At the r²SCAN+rVV10 level, La₄AsS₃ (space group I4/mmm) shows a Drude plasma frequency of 4.94 eV, a √⟨v_F²⟩ of 7.36 ×10⁵ m/s, an electrical resistivity times electron MFP of 15.2 ×10⁻¹⁶ Ω m², a smallest intraband plasma frequency of 4.77 eV, an ω_p,max of 5.02 eV and a ρλ along the most favorable axis of 14.6 ×10⁻¹⁶ Ω m².
At the DFT-r2SCAN level, Mg₂ZnInGa (space group P2₁/m) shows a Drude plasma frequency of 5.41 eV, a √⟨v_F²⟩ of 8.65 ×10⁵ m/s, an electrical resistivity times electron MFP of 15.4 ×10⁻¹⁶ Ω m², a smallest intraband plasma frequency of 4.63 eV, an ω_p,max of 6.47 eV and a ρλ along the most favorable axis of 11.3 ×10⁻¹⁶ Ω m².
According to DFT-r2SCAN, Sc₅Ge₂Bi (space group I4/mcm) has a Drude plasma frequency of 1.69 eV, a √⟨v_F²⟩ of 1.82 ×10⁵ m/s, an electrical resistivity times electron MFP of 34.8 ×10⁻¹⁶ Ω m², a smallest intraband plasma frequency of 1.68 eV, an ω_p,max of 1.71 eV and a ρλ along the most favorable axis of 33.2 ×10⁻¹⁶ Ω m².
At the DFT-r2SCAN level, Y₃PbC (space group Pm3̄m) shows a Drude plasma frequency of 3.21 eV, a √⟨v_F²⟩ of 4.57 ×10⁵ m/s and an electrical resistivity times electron MFP of 22.0 ×10⁻¹⁶ Ω m².